Calculated properties

monoclinic HfO$_2$, cobalt-for-hafnium substitution (Co$_\text{Hf}$), charge -1, spin 2, about C1 symmetry, nucleus: O with 1 Co at 1.93 Å and 2 Hf at 2.07 to 2.12 Å, 1.93 Å from the atom with the most spin / r2SCAN on HSE06 geometries / nuclear quadrupole coupling constant of ¹⁷O: -2.39 MHz / spin-up minus spin-down electron count in the atom's Voronoi cell: 0.208 electrons